| Compound | System | Theory | Remark | Result |
|---|---|---|---|---|
| amorphous 4:1:1 indium-gallium-zinc oxide | O atom (bonded to 2 In and 2 Zn at 1.97 to 2.21 Å), sample 4, generated by quenching, no defect introduced | HSE06 on r²SCAN geometries | such values missed their lab check; a learned potential made the glass | ¹⁷O quadrupolar coupling constant C_Q 2.08 MHz |
| amorphous 2:1:1 indium-gallium-zinc oxide | O atom (bonded to 1 In, 1 Ga and 2 Zn at 1.89 to 2.14 Å), sample 6, generated by quenching, no defect introduced | r²SCAN with semicore states | such values missed their lab check; a learned potential made the glass | ¹⁷O quadrupolar coupling constant C_Q 4.41 MHz |
| low-density a-InGaZnO4 model with ρ = 5.53 g·cm⁻³ | O atom (bonded to 3 In and 1 Ga at 1.96 to 2.23 Å), sample 8, generated by quenching, no defect introduced | r²SCAN | such values missed their lab check; a learned potential made the glass | ¹⁷O quadrupolar coupling constant C_Q -1.85 MHz; quadrupole asymmetry parameter η 0.27 |
| amorphous 1:1:4 indium-gallium-zinc oxide | O atom (bonded to 2 Ga and 1 Zn; 3.82 Å from the defect) (the higher in coupling of 2 such) at interstitial H (charge +1; as a hydroxyl; nearest metals Zn at 2.3 Å, Zn at 2.5 Å, Zn at 2.5 Å, In at 2.6 Å and Ga at 2.7 Å) | r²SCAN | such values missed their lab check; a learned potential made the glass | ¹⁷O quadrupolar coupling constant C_Q 4.91 MHz; quadrupole asymmetry parameter η 0.48 |
| amorphous 3:1:2 indium-gallium-zinc oxide | O atom (bonded to 1 In, 1 Ga and 2 Zn; 3.41 Å from the defect) at an O vacancy holding two H (charge 0; as two H on metals; the missing O was bonded to 2 In and 1 Ga; nearest metals Ga at 1.8 Å, In at 2.1 Å, In at 2.4 Å, Ga at 3.4 Å and Zn at 3.5 Å) | r²SCAN | such values missed their lab check; a learned potential made the glass | ¹⁷O quadrupolar coupling constant C_Q 2.21 MHz; quadrupole asymmetry parameter η 0.61 |
| amorphous In-Ga-Zn oxide (In:Ga:Zn = 10:1:1) | O atom (bonded to 3 In; 3.34 Å from the defect) at an O vacancy holding one H (charge +1; as H on metal; the missing O was bonded to 4 In; nearest metals In at 2.0 Å, In at 2.3 Å, In at 2.6 Å, In at 2.7 Å and Ga at 3.4 Å) | HSE06 on r²SCAN geometries | such values missed their lab check; a learned potential made the glass | ¹⁷O quadrupolar coupling constant C_Q 5.03 MHz |
| amorphous 3:1:1 indium-gallium-zinc oxide | O atom (bonded to 3 In and 1 Ga at 1.98 to 2.25 Å), sample 1, generated by quenching, no defect introduced | r²SCAN | such values missed their lab check; a learned potential made the glass | ¹⁷O quadrupolar coupling constant C_Q 2.22 MHz; quadrupole asymmetry parameter η 0.66 |
| amorphous 2:2:1 indium-gallium-zinc oxide | O atom (bonded to 2 In, 1 Ga and 1 Zn at 1.91 to 2.39 Å), sample 1, generated by quenching, no defect introduced | HSE06 on r²SCAN geometries | such values missed their lab check; a learned potential made the glass | ¹⁷O quadrupolar coupling constant C_Q -1.84 MHz |